When a (110) thin film of Cu4NiPd (about 9 Å thick) is calculated with DFT (PBEsol), the lattice parameter along the a axis is 3.736 angstrom, the b-axis length is 10.07 angstrom, the mean NN distance is 2.444 angstrom and the thickness between the outermost atoms is 7.808 angstrom.

We ran r2SCAN meta-GGA on KRb4H5 in #166 and found that its lattice parameter along the a axis is 4.194 angstrom and its cell length c is 51.47 angstrom.